{"compound": "MgCdZn2O4", "space_group": "P3m1", "system": "(11-20) surface, 6.5 Å film", "method": "LDA", "surface energy [J/m2]": 1.1}